Task: estimate the r2SCAN meta-GGA result for trigonal TiTa2Ru6Al3 (#164).
Answer: density of states within about 0.4 eV of the Fermi level 0.492 states/eV per atom

Task: estimate the HSE06 hybrid DFT result for monoclinic In5SnSe6 (#8) (large pair separation) (remark: doubtful: the average over energy may be far from the value at the Fermi level itself, and can even change the other way).
Answer: density of states within about 0.4 eV of the Fermi level 0.109 states/eV per atom

Task: estimate the GGA-PBEsol result for cubic Laves phase YbIr2.
Answer: density of states within about 0.4 eV of the Fermi level 0.873 states/eV per atom

Q: What does r2SCAN meta-GGA give for an Ir-on-Nb substitution in C15 NbCr2 (#227) (on 1 of 8 sublattice sites)?
A: The density of states within about 0.4 eV of the Fermi level is 1.028 states/eV per atom.